Formula & Space group & System & Functional & Result & experimental value \\
\hline
rhombohedral LaFeO$_{3}$ & - & biaxially strained by +2.4% in the (0001) plane & vdW-DF-C09 & magnetic moment 0.75 μB/atom & unstrained LaFeO3 (orthorhombic perovskite, Pnma): saturation moment per atom = 0.0088 μB (single crystal, in a saturating field, weak ferromagnetic moment of canted antiferromagnet, bulk) \\
BeCdZn$_{2}$S$_{4}$ & R3m, rhombohedral & biaxially strained by -1.5% in the (0001) plane & DFT-PBEsol & computed minimum direct energy gap 1.615 eV & - \\